Computed values

r²SCAN gives an O atom (of a hydroxyl; neighbours Zn at 1.97 Å (which has 4 O), In at 2.29 Å (6 O), In at 2.50 Å (6 O); H at 0.987 Å; 0.99 Å from the defect) at interstitial H (charge -1; as a hydroxyl; nearest metals Zn at 2.2 Å, Zn at 2.3 Å, In at 2.5 Å, In at 2.6 Å and In at 2.7 Å) in amorphous InGaZnO4 (cooled at 270 K/ps) (remark: not checked against measurements; a learned potential made the glass; metals trap two of the electrons, and in HSE06 such forms are almost never as stable as charge +1; includes a lasting rearrangement of the glass; without the cell's charged background, about 0.2 eV higher per unit of positive charge; with the core hole its sign may differ) an initial-state O 1s core-level binding energy shift relative to the O average in the defect-free film of 0.71 eV and a ΔEB(O 1s, initial state) with respect to the same site in the defect-free cell of 0.97 eV.